DFT results

| Formula | Symmetry | Case | Method | Result |
|---|---|---|---|---|
| L21 SnNi$_{2}$Hf | - | - | HISS | mean density of states in a window of roughly ±0.2 eV centred on E$_{F}$ 0.298 states/eV per atom; average band velocity magnitude at E$_{F}$ 5.919 10⁵ m/s |
| HfNb$_{2}$TaN$_{4}$ | Pmm2, #25 | - | hybrid DFT (HSE06) | mean density of states in a window of roughly ±0.2 eV centred on E$_{F}$ 0.325 states/eV per atom |
| Cu$_{2}$YMg | Fm-3m, #225 | fixed MgYAu$_{2}$ cell | hybrid DFT (HSE06) | mean density of states in a window of roughly ±0.2 eV centred on E$_{F}$ 0.805 states/eV per atom; average band velocity magnitude at E$_{F}$ 5.123 10⁵ m/s |
| ordered In$_{0.5}$Ga$_{0.5}$As$_{0.75}$Sb$_{0.25}$ | R3m, #160 | - | DFT (LDA) | mean density of states in a window of roughly ±0.2 eV centred on E$_{F}$ 0.038 states/eV per atom |
| CoRuHfSi | F-43m, #216 | - | DFT (LDA) | mean density of states in a window of roughly ±0.2 eV centred on E$_{F}$ 0.664 states/eV per atom; average band velocity magnitude at E$_{F}$ 2.728 10⁵ m/s; spin polarization near E$_{F}$ 15.09 %; maximum atom-resolved spin moment 0.575 μB |
| RuHf$_{2}$N | Immm, #71 | - | hybrid DFT (HSE06) | mean density of states in a window of roughly ±0.2 eV centred on E$_{F}$ 0.457 states/eV per atom; average band velocity magnitude at E$_{F}$ 4.265 10⁵ m/s |
| D022 Al$_{3}$Ta | - | (001) in-plane biaxial strain of +2%, no out-of-plane cell relaxation | HISS+SOC | mean density of states in a window of roughly ±0.2 eV centred on E$_{F}$ 0.103 states/eV per atom; strain energy per atom 14.20 meV/atom; mean in-plane stress σ$_{∥}$ (positive = tensile) 6.979 GPa |
| Sn$_{2}$Ni$_{3}$Cu$_{3}$ | Fmmm, #69 | (100) in-plane biaxial strain of +3%, no out-of-plane cell relaxation | optB88-vdW | mean density of states in a window of roughly ±0.2 eV centred on E$_{F}$ 0.586 states/eV per atom |
| FeB-type TiSi | Pnma | - | SCAN | mean density of states in a window of roughly ±0.2 eV centred on E$_{F}$ 0.274 states/eV per atom |
| ordered LaIn$_{0.5}$Ga$_{1.5}$Al$_{2}$ | Amm2, #38 | +0.8% uniaxial deformation along [001] | vdW-DF3-opt2 | mean density of states in a window of roughly ±0.2 eV centred on E$_{F}$ 0.503 states/eV per atom |
| Ir$_{2}$LaBaGe$_{6}$ | Amm2, #38 | - | DFT (PBEsol) | mean density of states in a window of roughly ±0.2 eV centred on E$_{F}$ 0.319 states/eV per atom; polycrystalline shear modulus in the Voigt-Reuss-Hill approximation 55.58 GPa; VRH Young's modulus 141.6 GPa; Poisson's ratio ν$_{H}$ in the Hill approximation 0.273; polycrystalline longitudinal sound velocity 4.436 km/s; polycrystalline shear wave velocity 2.477 km/s |
| CuIrZrMg | F-43m, #216 | - | AM05 | mean density of states in a window of roughly ±0.2 eV centred on E$_{F}$ 0.673 states/eV per atom; average band velocity magnitude at E$_{F}$ 4.096 10⁵ m/s |